First-principles data

r2SCAN+rVV10 run on monoclinic Zr₂Rb₃P₅S₁₈ (Cc, monoclinic) finished: dNN(P–S) = 1.96 Å, dNN(Zr–S) = 2.57 Å, dNN(Rb–S) = 3.39 Å